| Compound | Space group | System | Method | Remark | Result |
|---|---|---|---|---|---|
| C15 ZrCo2 | #227 | La(Zr), 1-in-8 replacement | TM | - | density of electronic states g(E) within roughly 0.4 eV on either side of the Fermi level 1.275 states/eV per atom |
| monoclinic Ca2HgBr6 | #12 | freestanding sheet, 4L | r2SCAN+D3(BJ)-ATM | - | conduction band minimum below the vacuum level 4.97 eV |
| orthorhombic ZrSSe | #31 | freestanding sheet, 2L | r2SCAN+D3(BJ) | - | electron effective mass 0.71 m_0 |
| tetragonal Ba2Ta5O9 | #123 | - | TM | - | density of electronic states g(E) within roughly 0.4 eV on either side of the Fermi level 0.153 states/eV per atom |
| trigonal Rh2Co3Ni | #156 | - | DFT-PBEsol | - | enthalpy of formation 0.08 eV per atom |
| monoclinic Hf3PtS4Te4 | #10 | freestanding sheet, 1-layer slab | HSE06+D3(BJ) | doubtful: it includes the strain energy of another functional's geometry | enthalpy of formation -0.87 eV per atom |
| tetragonal Zr2Sn | #139 | - | DFT-HSE06 | - | calculated band gap 0.00 eV |
| trigonal MgBe2N2 | #164 | (10-11) facet, t_film = 9.1 Å | DFT-PBEsol | - | E_surf 1.24 J m⁻² |
| D019 Co3Pt | - | - | DFT (LDA) | - | magnetization M 1.36 μB per atom |
| orthorhombic Zr2CrN3 | #71 | - | DFT-r2SCAN | - | density of electronic states g(E) within roughly 0.2 eV on either side of the Fermi level 0.258 states/eV per atom; spin polarization ratio near the Fermi energy -3.27 %; maximum site-projected spin moment 2.739 Bohr magnetons |
| orthorhombic RhIn5 | #51 | Sn(In) (site 1 of 4), 1-in-20 replacement | DFT-r2SCAN | - | substitutional energy 0.23 eV |
| tetragonal BeTl2GeTe4 | #121 | (001) facet, t_film = 13.1 Å | DFT-r2SCAN | - | conduction band minimum below the vacuum level 4.50 eV |
| monoclinic BeMg2TeSeS | #8 | - | PET-OMAD-S (machine-learned potential) | - | polycrystalline shear wave velocity 2.304 km/s; θ_D from the mean sound velocity 268.4 K |
| tetragonal Hf2TaGe2 | #127 | (100) facet, t_film = 10.3 Å | DFT-PBEsol | - | E_surf 2.57 J m⁻² |
| tetragonal TiPd2 | #139 | (001) facet, t_film = 8.6 Å | HISS | - | calculated band gap 0.00 eV |
| cubic Co3Ni | #221 | (111) facet, t_film = 6.0 Å | PBEsol+DMFT | - | maximum long-time d-shell magnetic moment in the paramagnetic phase 1.143 Bohr magnetons; maximum equal-time d-shell moment 1.726 Bohr magnetons; mass enhancement factor 2.889 |